Simulation summary

## HgGeSe (No. 12)
r2SCAN+rVV10 results
remark: has imaginary modes
most negative phonon frequency: -26 cm⁻¹
maximum phonon frequency: 242 cm⁻¹

## LuNi2O4 (Fd-3m)
r2SCAN+U results
remark: has imaginary modes
most negative phonon frequency: -81 cm⁻¹